DFT-r2SCAN predicts that ordered TiSi0.5Ge0.5 in Cmmm has a lattice parameter a of 3.661 Å, a b of 4.398 Å, a unit cell dimension c of 7.559 Å, a theoretical density of 5.360 g/cm3 and a ⟨dNN⟩ of 2.607 Å.

HSE06+D3(BJ) gives Sc2Si4O11 in P-1 a min. optical phonon freq. at Γ (imag. as negative) of -137.6 cm-1.

PET-OMat-S (machine-learned potential) gives Ga2BN2P in Imm2 a volume per atom of 11.9 Å³/atom.

DFT-r2SCAN predicts that NbTiHf2N4 in P2/m has a density of electronic states g(E) within roughly 0.2 eV on either side of the Fermi level of 0.382 states/eV per atom.

PBEsol+D4 gives KAlSbH in R3m a hole effective mass (harmonic mean over directions) of 0.266 m_0, a Voigt–Reuss–Hill shear modulus of 17.03 GPa, a Hill-averaged Young's modulus of 42.68 GPa, an elastic constant C11 of 67.75 GPa and an elastic constant C12 of 24.79 GPa.

DFT-PBEsol gives CdBiS2Br in C2/m a low-frequency dielectric constant of 34.6.

EAM (force field) gives Ag5W in R32 a bulk modulus B0 of 112 GPa.

r2SCAN+D3(BJ) gives LaPtBr in P-3m1 a highest zone-center phonon frequency of the computed cell of 178.7 cm-1.

HSE06+D3(BJ) gives InHBrI in R3m (remark: doubtful: it relaxed to a cell whose proportions differ from the given one's by over 8%) a calculated energy gap of 0.53 eV.

DFT-PBEsol predicts that PB3O6 in C2 has a hole effective mass (harmonic mean over directions) of 5.019 m_0.

rSCAN predicts that WNb2Si6 in C222 (lattice parameters set to V2WSi6 values) has a density of electronic states g(E) within roughly 0.2 eV on either side of the Fermi level of 0.283 states/eV per atom.

PBEsol+SOC gives TiSiO4 (titanium orthosilicate) in I4_1/a a volume per atom of 8.8 Å³/atom.

DFT-PBEsol gives Al3Mg in Fmmm a density of electronic states g(E) within roughly 0.4 eV on either side of the Fermi level of 0.390 states/eV per atom and a highest zone-center phonon frequency of the computed cell of 322.7 cm-1.

DFT-PBEsol gives AlMnF5 in Immm (biaxially strained by +1.6% in the (100) plane) (remark: without LO-TO splitting) a highest-frequency Γ mode without LO–TO splitting of 690 cm-1.

DFT-r2SCAN predicts that ScPdAs in F-43m has a min. optical phonon freq. at Γ (imag. as negative) of 176.9 cm-1, an isotropic average of the lattice thermal conductivity tensor at 300 K of 11.04 W/(m K) and a directionally averaged lattice thermal conductivity at 300 K without isotope scattering of 11.27 W/(m K).

DFT-HSE06 predicts that MoNbCN in R3m (lattice parameters set to NbZrCN values) has a calculated energy gap of 0.00 eV.